First-principles data

Task: estimate the an optimally tuned hybrid (PBE-based) result for Ge2SiC3 (#36).
Answer: tuned share of exact exchange at short range 23.1 % and spread of the Wannier function that it's tuned on 2.46 Å²

Task: estimate the an optimally tuned hybrid (PBE-based) result for NaHg2ScO4 (#12).
Answer: tuned share of exact exchange at short range 22.8 % and spread of the Wannier function that it's tuned on 1.00 Å²

Q: What does an optimally tuned hybrid (PBE-based) give for AlOBr (aluminum oxybromide) (#59)?
A: The tuned share of exact exchange at short range is 47.1 % and the spread of the Wannier function that it's tuned on is 1.66 Å².

Task: estimate the an optimally tuned hybrid (PBE-based) result for Rb2BiH (#63).
Answer: tuned share of exact exchange at short range 40.2 % and spread of the Wannier function that it's tuned on 4.20 Å²

Task: estimate the an optimally tuned hybrid (PBE-based) result for CdZnSe2 (R3m).
Answer: tuned share of exact exchange at short range 34.1 % and spread of the Wannier function that it's tuned on 3.02 Å²

Q: What does an optimally tuned hybrid (PBE-based) give for AlAsO4 (aluminum arsenate) (#65)?
A: The tuned share of exact exchange at short range is 27.1 % and the spread of the Wannier function that it's tuned on is 0.78 Å².

Q: What does an optimally tuned hybrid (PBE-based) give for Tl2SrO2 (#164)?
A: The tuned share of exact exchange at short range is 16.8 % and the spread of the Wannier function that it's tuned on is 3.37 Å².

Task: estimate the an optimally tuned hybrid (PBE-based) result for Hg3Sb2Se6 (I-43m).
Answer: tuned share of exact exchange at short range 23.6 % and spread of the Wannier function that it's tuned on 3.91 Å²

Q: What does an optimally tuned hybrid (PBE-based) give for K2PdP2 (#63)?
A: The tuned share of exact exchange at short range is 18.4 % and the spread of the Wannier function that it's tuned on is 3.31 Å².

Task: estimate the an optimally tuned hybrid (PBE-based) result for SrZn2P2 (#164).
Answer: tuned share of exact exchange at short range 20.5 % and spread of the Wannier function that it's tuned on 3.82 Å²

Q: What does an optimally tuned hybrid (PBE-based) give for AgAlGeSe4 (I-4)?
A: The tuned share of exact exchange at short range is 31.8 % and the spread of the Wannier function that it's tuned on is 2.39 Å².